Relaxed structures from a DFT study of Al(NMe2)3 adsorbed on Si(111), with one H on each top Si atom

They can include metastable forms and reference structures, such as a clean host or a free molecule. Learned potentials proposed many of the starting structures, and made any amorphous part.

A slab (AlC6H36N3Si54), relaxed in r2SCAN+rVV10 with the first 27 atoms held:
100
Lattice="11.531 0 0 -5.7655 9.9862 0 0 0 34" pbc="T T F"
H 1.922 1.11 5
H 5.766 1.11 5
H 9.609 1.11 5
H 0 4.438 5
H 3.844 4.438 5
H 7.687 4.438 5
H -1.922 7.767 5
H 1.922 7.767 5
H 5.766 7.767 5
Si 1.922 1.11 6.496
Si 5.766 1.11 6.496
Si 9.609 1.11 6.496
Si 0 4.438 6.496
Si 3.844 4.438 6.496
Si 7.687 4.438 6.496
Si -1.922 7.767 6.496
Si 1.922 7.767 6.496
Si 5.766 7.767 6.496
Si 0 0 7.28
Si 3.844 0 7.28
Si 7.687 0 7.28
Si -1.922 3.329 7.28
Si 1.922 3.329 7.28
Si 5.766 3.329 7.28
Si -3.844 6.657 7.28
Si 0 6.657 7.28
Si 3.844 6.657 7.28
Si -0.004 0.007 9.626
Si 7.685 -0.001 9.632
Si -1.921 3.327 9.632
Si 1.921 3.327 9.63
Si 5.766 3.33 9.632
Si -0.002 6.658 9.63
Si 3.845 6.658 9.63
Si 7.683 6.651 9.626
Si -1.915 9.985 9.626
Si 0.001 2.221 10.431
Si 3.846 2.217 10.413
Si 7.688 2.219 10.421
Si -1.924 5.547 10.413
Si 1.922 5.548 10.409
Si 5.763 5.547 10.431
Si -3.844 8.876 10.381
Si 0.002 8.874 10.431
Si 3.844 8.878 10.414
Si -3.845 8.875 12.714
Si 0.004 2.225 12.792
Si 3.846 2.213 12.763
Si 7.688 2.218 12.775
Si -1.927 5.548 12.763
Si 1.922 5.548 12.756
Si 5.758 5.547 12.791
Si 0.003 8.869 12.791
Si 3.846 8.88 12.764
Si 1.93 1.089 13.513
Si 5.766 1.108 13.539
Si 9.61 1.109 13.539
Si 3.83 4.428 13.535
Si 7.688 4.437 13.539
Si -0.001 4.454 13.535
Si -1.943 7.769 13.512
Si 1.937 7.759 13.536
Si 5.778 7.781 13.514
H 1.96 1.014 15.004
H 5.761 1.121 15.036
H 9.601 1.097 15.036
H 3.776 4.408 15.031
H 7.702 4.435 15.036
H 0.011 4.513 15.031
H 1.98 7.721 15.032
H -2.024 7.782 15.003
H 5.827 7.841 15.005
H 0.429 2.548 16.245
H 5.232 5.771 16.271
H 0.06 8.319 16.257
H 2.13 2.849 16.622
H -0.532 6.69 16.604
H 4.112 7.088 16.638
C 1.124 2.849 17.046
C -0.036 7.557 17.047
C 4.615 6.219 17.066
H -1.301 4.003 17.242
H 4.841 3.544 17.27
H 2.165 9.084 17.299
N 0.785 4.15 17.576
N 3.657 5.27 17.587
Al 1.899 5.537 17.562
N 1.253 7.195 17.588
H 1.079 2.065 17.817
H 5.308 6.576 17.844
H -0.705 7.975 17.814
C 4.304 4.071 18.075
C -0.58 4.193 18.054
C 1.963 8.349 18.095
H 3.576 3.381 18.503
H -0.811 5.167 18.489
H 2.918 8.059 18.536
H -0.757 3.43 18.826
H 5.043 4.305 18.855
H 1.38 8.868 18.87

A slab (AlC6H36N3Si54), relaxed in r2SCAN+rVV10 with the first 27 atoms held:
100
Lattice="11.531 0 0 -5.7655 9.9862 0 0 0 34" pbc="T T F"
H 1.922 1.11 5
H 5.766 1.11 5
H 9.609 1.11 5
H 0 4.438 5
H 3.844 4.438 5
H 7.687 4.438 5
H -1.922 7.767 5
H 1.922 7.767 5
H 5.766 7.767 5
Si 1.922 1.11 6.496
Si 5.766 1.11 6.496
Si 9.609 1.11 6.496
Si 0 4.438 6.496
Si 3.844 4.438 6.496
Si 7.687 4.438 6.496
Si -1.922 7.767 6.496
Si 1.922 7.767 6.496
Si 5.766 7.767 6.496
Si 0 0 7.28
Si 3.844 0 7.28
Si 7.687 0 7.28
Si -1.922 3.329 7.28
Si 1.922 3.329 7.28
Si 5.766 3.329 7.28
Si -3.844 6.657 7.28
Si 0 6.657 7.28
Si 3.844 6.657 7.28
Si 0.002 0.001 9.63
Si 7.686 0.001 9.63
Si 1.919 3.336 9.626
Si 5.774 3.328 9.626
Si 9.607 3.329 9.632
Si -3.842 6.66 9.632
Si 0.002 6.656 9.632
Si 3.844 6.656 9.63
Si -1.926 9.98 9.626
Si 0.002 2.221 10.413
Si 3.845 2.219 10.38
Si 7.69 2.217 10.431
Si -1.921 5.548 10.421
Si 5.768 5.546 10.413
Si 1.924 5.551 10.431
Si -3.846 8.876 10.431
Si -0.002 8.876 10.413
Si 3.845 8.877 10.408
Si 3.845 2.22 12.713
Si 0.004 2.224 12.762
Si 7.692 2.213 12.791
Si -1.921 5.548 12.775
Si 5.769 5.543 12.763
Si 1.927 5.554 12.791
Si -3.85 8.877 12.791
Si -0.005 8.877 12.762
Si 3.845 8.877 12.754
Si 1.937 1.126 13.512
Si 5.746 1.113 13.512
Si 9.627 1.102 13.534
Si 0.002 4.439 13.539
Si 3.853 4.419 13.513
Si 7.689 4.438 13.539
Si -1.921 7.766 13.539
Si 1.922 7.784 13.534
Si 5.753 7.758 13.534
H 5.665 1.125 15.002
H 9.672 1.062 15.03
H 1.989 1.19 15.002
H 3.882 4.344 15.004
H -0.007 4.426 15.036
H 7.684 4.451 15.036
H 5.697 7.738 15.03
H -1.906 7.764 15.036
H 1.933 7.844 15.03
H 7.76 1.677 16.24
H -4.356 9.1 16.245
H 2.368 5.893 16.255
H 7.171 0.051 16.606
H 0.293 0.439 16.6
H 4.072 6.201 16.615
C 7.672 0.921 17.037
C 3.069 6.2 17.048
C -4.969 9.559 17.037
H 9.881 2.446 17.244
H 6.78 6.886 17.264
H 0.643 7.35 17.258
Al 3.846 8.891 17.549
N 8.968 0.563 17.567
N 2.732 7.504 17.573
N 5.603 8.619 17.572
H 7.013 1.347 17.808
H 3.034 5.42 17.824
H -4.273 9.924 17.808
C 9.686 1.722 18.052
C 6.248 7.422 18.067
C 1.37 7.547 18.063
H 10.645 1.435 18.486
H 5.519 6.737 18.503
H 1.14 8.523 18.494
H 9.112 2.252 18.826
H 1.202 6.789 18.841
H 6.991 7.66 18.841

A slab (AlC6H36N3Si54), relaxed in r2SCAN+rVV10 with the first 27 atoms held:
100
Lattice="11.531 0 0 -5.7655 9.9862 0 0 0 34" pbc="T T F"
H 1.922 1.11 5
H 5.766 1.11 5
H 9.609 1.11 5
H 0 4.438 5
H 3.844 4.438 5
H 7.687 4.438 5
H -1.922 7.767 5
H 1.922 7.767 5
H 5.766 7.767 5
Si 1.922 1.11 6.496
Si 5.766 1.11 6.496
Si 9.609 1.11 6.496
Si 0 4.438 6.496
Si 3.844 4.438 6.496
Si 7.687 4.438 6.496
Si -1.922 7.767 6.496
Si 1.922 7.767 6.496
Si 5.766 7.767 6.496
Si 0 0 7.28
Si 3.844 0 7.28
Si 7.687 0 7.28
Si -1.922 3.329 7.28
Si 1.922 3.329 7.28
Si 5.766 3.329 7.28
Si -3.844 6.657 7.28
Si 0 6.657 7.28
Si 3.844 6.657 7.28
Si 0 0 9.626
Si 3.845 0.003 9.63
Si 1.924 3.333 9.627
Si 5.766 3.328 9.633
Si 9.606 3.328 9.63
Si -3.841 6.653 9.627
Si 0 6.657 9.632
Si 3.846 6.654 9.63
Si 1.918 9.985 9.627
Si 0.003 2.222 10.403
Si 3.841 2.222 10.421
Si 7.687 2.214 10.421
Si -1.92 5.545 10.422
Si 1.924 5.549 10.422
Si 5.771 5.548 10.421
Si -3.841 8.873 10.403
Si -0.001 8.876 10.422
Si 3.841 8.876 10.403
Si 0.005 2.221 12.748
Si -3.842 8.871 12.748
Si 3.841 8.877 12.749
Si 3.838 2.224 12.775
Si 7.686 2.209 12.775
Si -1.92 5.542 12.777
Si 5.776 5.549 12.775
Si 1.927 5.55 12.778
Si -0.004 8.877 12.777
Si 1.914 1.098 13.513
Si 5.755 1.111 13.538
Si 9.625 1.106 13.513
Si 0.007 4.433 13.533
Si 3.854 4.446 13.538
Si 7.693 4.424 13.538
Si -1.926 7.764 13.533
Si 1.925 7.772 13.533
Si 5.763 7.778 13.513
H 1.872 1.052 15.004
H 5.716 1.143 15.034
H 9.687 1.093 15.004
H 0.002 4.419 15.03
H 7.685 4.375 15.034
H 3.901 4.464 15.034
H -1.936 7.774 15.03
H 1.939 7.775 15.03
H 5.745 7.836 15.005
H 7.591 0.519 16.247
H 2.433 3.145 16.253
H 7.287 6.301 16.26
H 3.534 1.81 16.609
H 8.198 2.138 16.614
H 5.581 6.014 16.62
C 7.684 1.275 17.044
C 3.044 2.684 17.045
C 6.583 6 17.053
H -0.313 9.766 17.246
H -2.537 4.816 17.258
H 2.862 5.362 17.262
Al 5.771 3.319 17.547
N 6.391 1.651 17.567
N 4.016 3.614 17.57
N 6.904 4.69 17.572
H 8.334 0.842 17.819
H 2.347 2.332 17.82
H 6.63 6.776 17.832
C 5.657 0.503 18.053
C 8.264 4.628 18.062
C 3.389 4.821 18.064
H 4.701 0.804 18.486
H 8.481 3.648 18.491
H 4.128 5.497 18.498
H 2.645 4.594 18.842
H -3.089 5.382 18.842
H 0.457 9.953 18.829
